Calculated properties

## Fm-3m LiBr(100) on I-4 Cu2ZnSnS4(001), fit 2
r2SCAN+rVV10 results
work of separation (WoS): 0.524 J m⁻²
shortest distance across the interface: 2.57 Å
interface dipole potential: -0.855 eV

## Ba0.5Pb0.5Hf0.25Sn0.75O3/SrHfxSn1−xO3 (x = 0.25) heterojunction, coherently strained to (001)-oriented Ba0.5Pb0.5Hf0.25Sn0.75O3
a dielectric-dependent hybrid + SOC results
valence-band edge of Ba0.5Pb0.5Hf0.25Sn0.75O3 above that of SrHf0.25Sn0.75O3: 0.547 eV
calculated band gap of Ba0.5Pb0.5Hf0.25Sn0.75O3: 4.25 eV
calculated band gap of SrHf0.25Sn0.75O3: 5.07 eV